Computed values

MgZnBeTe₃ (space group P3₁)
functional: r2SCAN+rVV10
density: 4.82 g/cm³
signed distance to the hull of all other phases (positive above): 27 meV per atom
cohesive energy Ec: 3.13 eV per atom

Fe₇Cu₂ (space group Fmmm)
functional: r2SCAN meta-GGA
density: 8.16 g/cm³
signed distance to the hull of all other phases (positive above): 32 meV per atom
cohesive energy Ec: 4.46 eV per atom
DOS(EF): 0.64 per eV per atom